At the rev-vdW-DF2 level, a neutral C interstitial defect (C$_\text{i}$) in hcp Ru (No. 194) (36 atoms/cell) shows a density of states within about 0.4 eV of the Fermi level of 0.760 states/eV per atom.

At the DFT-r2SCAN level, Y substituting for Zr in D023 ZrAl3 (I4/mmm) (25% Y) shows a density of states within about 0.4 eV of the Fermi level of 0.266 states/eV per atom.